reduced-density amorphous InGaZnO4 (ρ = 5.24 g cm⁻³), Zn atom (bonded to 4 O at 1.95 to 2.08 Å), defect-free, melt-quenched sample 1 by r2SCAN with semicore states (remark: such values missed their lab check; a learned potential made the glass) => quadrupole coupling C_Q of ⁶⁷Zn -21.3 MHz
amorphous gallium-zinc oxide (1:5 Ga:Zn), Zn atom (bonded to 4 O; 4.00 Å from the defect) at interstitial H (charge -1; as H on metal; nearest metals Zn at 1.7 Å, Zn at 2.0 Å, Zn at 2.2 Å, Zn at 3.0 Å and Ga at 3.2 Å) by r²SCAN (remark: such values missed their lab check; a learned potential made the glass; usually not the lowest form at this charge) => quadrupole coupling C_Q of ⁶⁷Zn -18.0 MHz, field-gradient asymmetry η 0.86
amorphous gallium-zinc oxide (1:1 Ga:Zn), Zn atom (bonded to 5 O; 3.93 Å from the defect) at an O vacancy (charge +2; the missing O was bonded to 2 Ga and 1 Zn; nearest metals Zn at 2.7 Å, Ga at 2.7 Å, Ga at 3.1 Å, Zn at 3.7 Å and Ga at 3.8 Å) by r²SCAN (remark: such values missed their lab check; a learned potential made the glass) => quadrupole coupling C_Q of ⁶⁷Zn -26.7 MHz, field-gradient asymmetry η 0.36
In-Ga-Zn oxide (amorphous, 3:1:2 metal atomic ratio), Zn atom (bonded to 4 O; 3.44 Å from the defect) at an O vacancy (charge +2; the missing O was bonded to 2 In and 1 Ga; nearest metals In at 2.3 Å, In at 2.4 Å, Ga at 2.6 Å, Zn at 3.4 Å and Ga at 3.5 Å) by LAK on r2SCAN geometries (remark: such values missed their lab check; a learned potential made the glass) => quadrupole coupling C_Q of ⁶⁷Zn 24.0 MHz